At the PET-OMat-S (machine-learned potential) level, the (001) Bi₃Te₂Se₂ surface (C2/m) (14.8 Å thick layer) shows a surface energy γ of 0.13 J m-2.
At the PBEsol level, the (110) Fe₃PtNi₂ surface (P4/mmm) (3.6 Å thick layer) shows a surface energy γ of 2.54 J m-2.
At the r²SCAN level, the (001) Y₂Pt surface (Pnma) (8.7 Å thick layer) shows a surface energy γ of 1.02 J m-2.
According to r2SCAN+rVV10, the (001) surface of WCr (Imma) (17.0 Å film) has a surface energy γ of 3.74 J m-2.